AuRhNb (#107)
functional: r2SCAN+SOC
atomic volume: 16.3 Å^3/atom

B4Si4Ge4As3P (#3)
functional: PET-OMat-S (machine-learned potential)
polycrystalline longitudinal elastic wave velocity vl: 6.810 km s⁻¹
S-wave velocity of the polycrystalline material: 4.146 km s⁻¹
elastic-constant Debye temperature TD: 529.4 K

TiZr4Hf3N8 (#8), neutral Hf vacancy (VHf) (site 3 of 3), 48-atom cell, from the pure elements
functional: WC
remark: doubtful: it includes the strain energy of another functional's geometry
E_f: 2.99 eV

CuPd2Zr (#59)
functional: HSE06
density of states within about 0.2 eV of the Fermi energy: 0.316 states/eV per atom

Pd2Mg4Ca (#136), Al-on-Mg substitution (AlMg), 1 in 16
functional: optB88-vdW
remark: doubtful: it includes the strain energy of another functional's geometry
substitutional energy: -0.43 eV

YLi2RbCl6(11-20) slab (#148), 6.5 Å film
functional: HISS
ionization potential (IP): 8.49 eV

GeRhTe3 (R-3)
functional: HSE06+D3
theoretical direct band gap: 1.394 eV

Al3As2Sb (P63mc)
functional: HLE16
remark: doubtful
average ε∞: 8.462
mean long-wavelength refractive index: 2.909

InPtMg(110) slab (#216), 13.4 Å film
functional: r2SCAN+SOC
workfunction: 4.04 eV

Zn3MgSSe3 (#156)
functional: r2SCAN+SOC
remark: doubtful: it includes the strain energy of another functional's geometry
formation enthalpy: -1.01 eV per atom

NiAs-type ScTe (P63/mmc), Bi substituting for Sc, 1 in 18
functional: PBEsol
density of states within about 0.4 eV of the Fermi energy: 0.771 states/eV per atom

HgCdMgTe3(010) slab (#8), 9.2 Å film
functional: r2SCAN
theoretical band-gap energy: 1.84 eV